With r2SCAN+D3(BJ)+SOC, we obtain for La2RhCuC (P4/mmm) a formation energy from the elements of -0.32 eV/atom.
With HISS, we obtain for HfSc$_{2}$O (Cmmm) a calculated energy band gap of 0.00 eV.
Calculations on GaTaY (P4/nmm) (cell parameters taken from ScTaGa) with HSE06 yield an average DOS within approximately ±0.2 eV of the Fermi level of 0.476 states/eV per atom.
With r²SCAN, we obtain for Rh$_{3}$ScB$_{2}$ (P6/mmm) a V/N of 12.6 Å^3/atom.
Calculations on KLi2SbSe3S (Cm) with HSE06 (remark: doubtful: it includes the strain energy of another functional's geometry) yield an excess enthalpy over a mechanical mixture of I$\bar{4}$2m KLi$_{2}$SbSe$_{4}$ and I$\bar{4}$2m KLi$_{2}$SbS$_{4}$ of 2.270 meV atom⁻¹.
With PBEsol, we obtain for Zn$_{2}$Nb (Immm) (cell parameters taken from NbPd$_{2}$) a wavenumber of the lowest-lying optical phonon at the Brillouin zone centre (negative if imaginary) of 106.5 cm^-1.
Calculations on SnHgAg$_{2}$S$_{2}$TeSe (P1) with PBEsol yield a Hill-averaged shear modulus G$_{H}$ of 13.94 GPa, a polycrystalline Young's modulus (Hill) of 38.24 GPa, a highest Gamma-point phonon wavenumber of the calculated cell of 314.3 cm^-1, an excess enthalpy over a mechanical mixture of C2 Ag$_{2}$HgSnS$_{2}$Se$_{2}$ and C2 Ag$_{2}$HgSnS$_{2}$Te$_{2}$ of 2.498 meV atom⁻¹, a ν$_{H}$ of 0.372 and a longitudinal acoustic velocity (polycrystalline average) of 3.299 km/s.
With LDA (VWN), we obtain for NaRbCsP (P6$_{3}$mc) a calculated energy band gap of 0.23 eV.
With r²SCAN, we obtain for CuCaO$_{2}$ (P4/mmm) an average DOS within approximately ±0.2 eV of the Fermi level of 0.172 states/eV per atom, an average electron speed at the Fermi level of 6.819 10⁵ m/s, an unscreened plasma energy averaged over polarisation directions of 4.354 eV, a bare in-plane plasma frequency ω$_{p}$,ab of 5.317 eV, a c-axis Drude plasma frequency of 0.584 eV and a ρ$_{0λ}$ averaged over transport directions of 18.52 10⁻¹⁶ Ω m².
With PET-OMAD-S (machine-learned potential), we obtain for ZnBeS$_{2}$ (Pmn2$_{1}$) an incompressibility of 83 GPa.
With MS0, we obtain for AlHg$_{2}$AgSe$_{3}$S (Cm) an electron effective mass m* of 0.07 m0.
With PBEsol, we obtain for ScRu2Ga (Fm-3m) an electron-phonon coupling parameter of 0.829 and an electronic mean free path at T = 300 K of 2.325 nm.